| compound | functional | remark | result |
|---|---|---|---|
| P63/mmc Hf(0001) on Fd-3m YIr2(111) | r2SCAN+rVV10 | - | work of interfacial separation 4.19 J m-2; minimum atom–atom distance between film and substrate 2.66 Å; contact potential V_c 1.23 eV |
| film of P-6m2 InSe(0001) on I41/amd ScVO4(100) | r2SCAN+rVV10 with HSE06 band edges | - | ΔE_v (film relative to the substrate) 3.35 eV; ΔE_c (film relative to the substrate) 0.31 eV |
| CaSnO3/PbSnO3, (001) orientation, at the in-plane lattice constant of KTaO3 | a dielectric-dependent hybrid + SOC | this method failed a lab check: barrier for electrons | ΔE_c (second layer relative to the first layer) -0.476 eV |
| crystalline Al/amorphous ZrO2 interface | r2SCAN | a learned potential made the glass; this method failed its lab check | gate electrode EWF 3.647 eV |
| Pa-3 PdAs2(100) deposited on P4/nmm NdSF(001) | r2SCAN+rVV10 | - | minimum atom–atom distance between film and substrate 2.59 Å; potential step due to the interface dipole -0.05 eV |
| R-3m GeSb2Te4(0001) on Pnma Tl2BeF4(100) | r2SCAN+rVV10 | - | work of interfacial separation 0.19 J m-2; minimum atom–atom distance between film and substrate 3.14 Å; potential step due to the interface dipole 0.04 eV |
| film of I-42d ZnSnSb2(100) on I-42d CdSnAs2(100), fit 3 | r2SCAN+rVV10 with dielectric-dependent hybrid r2SCAN band edges | not checked against measurements | ΔE_v (film relative to the substrate) 0.56 eV; ΔE_c (film relative to the substrate) 0.69 eV |
| amorphous La0.6Al0.4O1.09N0.27 on GaN | r2SCAN with hybrid band edges | a learned potential made the glass; this method failed a lab check: barrier for electrons | ΔE_c (insulator relative to the semiconductor) 1.793 eV |
| P63/mmc V2AlC(10-10) on F-43m ScPdSb(110) | r2SCAN+rVV10 | this method failed a lab check: work of separation | work of interfacial separation 1.50 J m-2 |
| Fd-3m PrMg2(100)/I-4 InPS4(100) contact | r2SCAN+rVV10 with HSE06 band edges | this method failed a lab check: a barrier's change between two metals on one substrate; 4f levels left out | barrier height Φ_Bn 1.14 eV; barrier height Φ_Bp 2.32 eV |
| Fm-3m Co2MnAl(111)/Cccm SrGa2Te4(010) contact | r2SCAN+rVV10 with HSE06 band edges | this method failed a lab check: a barrier's change between two metals on one substrate | barrier height Φ_Bn -0.17 eV; barrier height Φ_Bp 1.01 eV |
| amorphous Y0.9Er0.1O1.5 on 4H-SiC | r2SCAN | a learned potential made the glass | density ρ of the insulating film 5.282 g/cm³; ion-clamped dielectric constant of the insulator 3.746 |